{"formula": "amorphous SiO2 surface with an OH density of 4.1 nm⁻²", "case": "reaction O-H* + MoOF4 → O-MoOF3* + HF at a full inhibitor layer of (dimethylamino)trimethylsilane (bound by SiMe3(NMe2) + H* → SiC3H9* + C2H7N; 2.8 per nm²), 1.45 nm² cell", "xc": "ωB97M-V//r²SCAN+rVV10", "remark": "not checked against measurements; an unconfirmed saddle; one patch of a glass that a learned potential made; the slab has a lower form", "ETS − E(separated reactants) [eV]": 0.94, "ETS − EIS, with the adsorbed state as initial state (IS) [eV]": 1.44, "inhibitor-induced shift in transition-state energy (inhibited minus uninhibited surface, each at its best site) [eV]": 1.37}
{"formula": "bare Ru(0001)", "case": "reaction Ru(EtCp)(NC4H4) → Ru(EtCp)* + NC4H4* (Ru(EtCp)(NC4H4) = (ethylcyclopentadienyl)(pyrrolyl)ruthenium) at a full inhibitor layer of bis(dimethylamino)dimethylsilane (bound by SiMe2(NMe2)2 → SiC6H17N2* + ½ H2; 1.9 per nm²), less one molecule per cell,, 1.57 nm² cell", "xc": "rev-vdW-DF2//r²SCAN+rVV10", "remark": "not checked against measurements; an unconfirmed saddle", "ETS − E(separated reactants) [eV]": -0.01, "ETS − EIS, with the adsorbed state as initial state (IS) [eV]": 1.29, "inhibitor-induced shift in transition-state energy (inhibited minus uninhibited surface, each at its best site) [eV]": 3.15}
{"formula": "bare W(110)", "case": "reaction MoF6 → MoF5* + F* at a full inhibitor layer of butanethiol (bound by BuSH → C4H9* + S* + ½ H2; 2.7 per nm²), less one molecule per cell,, 1.48 nm² cell", "xc": "rev-vdW-DF2//r²SCAN+rVV10", "remark": "not checked against measurements; from a constrained structure, not a true saddle", "ETS − E(separated reactants) [eV]": -2.95, "inhibitor-induced shift in transition-state energy (inhibited minus uninhibited surface, each at its best site) [eV]": -0.34}
{"formula": "amorphous Al2O3 surface with an OH density of 7.2 nm⁻²", "case": "reaction [C6H6N]* + W(CO)6 → [C6H6N]W(CO)5* + CO at a full inhibitor layer of aniline (bound by aniline + OH* → C6H6N* + H2O; 4.5 per nm²), 1.11 nm² cell", "xc": "optB88-vdW//r²SCAN+rVV10", "remark": "not checked against measurements; a structure isn't fully relaxed; from a constrained structure, not a true saddle; one patch of a glass that a learned potential made; the slab has a lower form", "ETS − E(separated reactants) [eV]": 4.48, "ETS − EIS, with the adsorbed state as initial state (IS) [eV]": 4.95}
{"formula": "bare Cu(111)", "case": "reaction [C2H5S]* + Ru(tmm)(CO)3 → [C2H5S]Ru(tmm)(CO)2* + CO (Ru(tmm)(CO)3 = tricarbonyl(trimethylenemethane)ruthenium) at a full inhibitor layer of ethanethiol (bound by EtSH → C2H5S* + ½ H2; 6.1 per nm²), 1.48 nm² cell", "xc": "r²SCAN+rVV10", "remark": "not checked against measurements; from a constrained structure, not a true saddle; other bonds change too; the true top may be higher", "ETS − E(separated reactants) [eV]": 2.16, "ETS − EIS, with the adsorbed state as initial state (IS) [eV]": 2.49}
{"formula": "a-Si3N4 with 4.3 NH2/nm² and 4.3 NH/nm²", "case": "reaction N-H* + TiCl4 → N-TiCl3* + HCl at a full inhibitor layer of acetic acid (bound by AcOH + NH2* → C2H3O2* + NH3; 4.3 per nm²), 1.16 nm² cell", "xc": "r²SCAN+rVV10", "remark": "not checked against measurements; its edge-sharing tetrahedra may be unusually reactive; one patch of a glass that a learned potential made; the slab has a lower form", "ETS − E(separated reactants) [eV]": 0.24, "ETS − EIS, with the adsorbed state as initial state (IS) [eV]": 1.33, "E(adsorbed products) − E(separated reactants) [eV]": -0.14, "energy of the separated products relative to the separated reactants [eV]": 0.04}
{"formula": "clean TiN(100)", "case": "reaction Ru(dmbd)(CO)3 → Ru(CO)3* + dmbd* (Ru(dmbd)(CO)3 = tricarbonyl(2,3-dimethylbutadiene)ruthenium) at a full inhibitor layer of acetylacetone (enol) (bound by Hacac → C5H7O2* + ½ H2; 3.4 per nm²), 1.78 nm² cell", "xc": "r²SCAN+rVV10", "remark": "not checked against measurements; from a constrained structure, not a true saddle", "ETS − E(separated reactants) [eV]": 5.75, "inhibitor-induced shift in transition-state energy (inhibited minus uninhibited surface, each at its best site) [eV]": 6.81}
{"formula": "bare C54-TiSi2(001)", "case": "reaction [CH3O]* + Ru(tmm)(CO)3 → [CH3O]Ru(tmm)(CO)2* + CO (Ru(tmm)(CO)3 = tricarbonyl(trimethylenemethane)ruthenium) at a full inhibitor layer of trimethoxy(propyl)silane (bound by Si(nPr)(OMe)3 → SiC5H13O2* + CH3O*; 1.3 per nm²), 1.57 nm² cell", "xc": "r²SCAN+rVV10", "remark": "not checked against measurements; a higher saddle may lie on the way; a spectator ligand has slipped on or left its metal; an unconfirmed saddle; the slab has a lower form", "ETS − E(separated reactants) [eV]": 0.33, "ETS − EIS, with the adsorbed state as initial state (IS) [eV]": 1.07}
{"formula": "amorphous HfO2 surface with an OH density of 6.7 nm⁻²", "case": "reaction O-H* + HfI4 → O-HfI3* + HI at a full inhibitor layer of butanethiol (bound by BuSH + OH* → C4H9S* + H2O; 3.3 per nm²), 1.19 nm² cell", "xc": "HSE06-D3(BJ)//r²SCAN+rVV10", "remark": "not checked against measurements; one patch of a glass that a learned potential made", "ETS − E(separated reactants) [eV]": -0.18, "ETS − EIS, with the adsorbed state as initial state (IS) [eV]": 1.50, "inhibitor-induced shift in transition-state energy (inhibited minus uninhibited surface, each at its best site) [eV]": 2.42, "E(adsorbed products) − E(separated reactants) [eV]": -0.36, "energy of the separated products relative to the separated reactants [eV]": -0.13}
{"formula": "bare (110) face of molybdenum", "case": "reaction MoO2Cl2 → MoO2Cl2* (between the inhibitors) at a full inhibitor layer of butylamine (bound by BuNH2 → C4H10N* + ½ H2; 5.9 per nm²), less one molecule per cell,, 1.54 nm² cell", "xc": "r²SCAN+rVV10", "remark": "not checked against measurements; the inhibitors move aside, over an unknown barrier; the top may be a constrained point on the way into the layer", "ETS − E(separated reactants) [eV]": 0.14}
{"formula": "hydroxylated m-ZrO2(-111) with 4.5 bridging OH/nm²", "case": "reaction O-[C4H12NSi]* + Ru(EtCp)2 → O-Ru(EtCp)* + [C4H12NSi]EtCp* (Ru(EtCp)2 = bis(ethylcyclopentadienyl)ruthenium) at a full inhibitor layer of bis(dimethylamino)dimethylsilane (bound by SiMe2(NMe2)2 + H* → SiC4H12N* + C2H7N; 2.3 per nm²), less one molecule per cell,, 1.33 nm² cell", "xc": "ωB97M-V//r²SCAN+rVV10", "remark": "not checked against measurements; from a constrained structure, not a true saddle", "ETS − E(separated reactants) [eV]": 6.07, "ETS − EIS, with the adsorbed state as initial state (IS) [eV]": 7.41}